Ba1 O3 V1 in Cm, #8; DFT-HSE06; calculated least direct gap 1.34 eV
Pu2PoO6 in P-3m1; DFT-HSE06; calculated least direct gap 3.04 eV
As1 Cs1 Hg1 O4 in P-1, #2; DFT-HSE06; calculated least direct gap 3.66 eV; calculated band gap with spin-orbit coupling 3.48 eV; calculated least direct gap with spin-orbit coupling 3.64 eV
P6 Sn1 Sr7 in Ibam, #72; r2SCAN+rVV10; calculated least direct gap 1.41 eV; calculated band gap with spin-orbit coupling 1.32 eV
Mn1 O4 Sn1 in I41md, #109; DFT-HSE06; calculated least direct gap 2.57 eV; calculated band gap with spin-orbit coupling 2.40 eV
Mo1 P4 Rb6 in P63mc, #186; DFT-HSE06; calculated least direct gap 1.35 eV; calculated band gap with spin-orbit coupling 1.13 eV
Na2 O4 Rb1 Ta1 in I-42m, #121; DFT-HSE06; calculated least direct gap 5.70 eV; calculated band gap with spin-orbit coupling 5.57 eV; calculated least direct gap with spin-orbit coupling 5.68 eV
Cl1 Mo1 O3 in P1, #1; DFT-HSE06; calculated least direct gap 2.08 eV; calculated band gap with spin-orbit coupling 1.83 eV
H22 N8 O18 P6 in P-1, #2; DFT-HSE06; calculated least direct gap 6.99 eV; calculated band gap with spin-orbit coupling 6.99 eV
In1 Mn1 O3 in P21/m, #11; DFT-HSE06; calculated least direct gap 3.28 eV
Bi2 Cs3 Na2 Rb1 in P3m1, #156; r2SCAN+rVV10; calculated least direct gap 0.43 eV; calculated band gap with spin-orbit coupling 0.00 eV
B3 Be4 O9 Rb1 in Pnma, #62; DFT-HSE06; calculated least direct gap 7.04 eV; calculated band gap with spin-orbit coupling 7.01 eV
B1 Bi1 S4 Sn1 in P21, #4; DFT-HSE06; calculated least direct gap 2.22 eV; calculated band gap with spin-orbit coupling 1.86 eV; calculated least direct gap with spin-orbit coupling 1.89 eV
Ac1 Hg1 I1 O6 in P312, #149; DFT-HSE06; calculated least direct gap 3.22 eV; calculated band gap with spin-orbit coupling 3.05 eV; calculated least direct gap with spin-orbit coupling 3.15 eV
Ag2(NO3)Cl in Pnma; DFT-HSE06; calculated least direct gap 3.65 eV; calculated band gap with spin-orbit coupling 3.22 eV
Cd2 Cl5 Na1 in Cmcm, #63; DFT-HSE06; calculated least direct gap 4.21 eV; calculated band gap with spin-orbit coupling 4.10 eV
Br1 Cl1 Mn1 in C2/m, #12; r2SCAN+U+rVV10; calculated least direct gap 3.80 eV
I1 P1 Ra2 in R-3m, #166; r2SCAN+rVV10; calculated least direct gap 1.46 eV; calculated band gap with spin-orbit coupling 1.35 eV
Cs1 Cu3 Se4 Ti1 in P21/m, #11; DFT-HSE06; calculated least direct gap 2.44 eV; calculated band gap with spin-orbit coupling 2.12 eV
Mn1 O8 Ta2 Zn1 in C2, #5; DFT-HSE06; calculated least direct gap 3.16 eV; calculated band gap with spin-orbit coupling 3.08 eV
Ba1 La2 Mg1 O5 in Immm, #71; DFT-HSE06; calculated least direct gap 4.27 eV; calculated band gap with spin-orbit coupling 4.02 eV
Ag1 F6 Hg1 In1 in P42nm, #102; DFT-HSE06; calculated least direct gap 2.23 eV; calculated band gap with spin-orbit coupling 2.04 eV; calculated least direct gap with spin-orbit coupling 2.15 eV
Al1 Cs1 P2 S4 Se3 in C2, #5; DFT-HSE06; calculated least direct gap 3.17 eV; calculated band gap with spin-orbit coupling 3.08 eV
CsK2Mn3(P2O7)2Cl in P2/c; DFT-HSE06; calculated least direct gap 5.14 eV